Simulation summary

Ta2W2Se5Te3 in P3m1 (-2.25% biaxial strain in the (0001) plane) was studied in PBE+D3(BJ), where its ε_⊥ (normal to the (0001) plane) equals 1.371 %.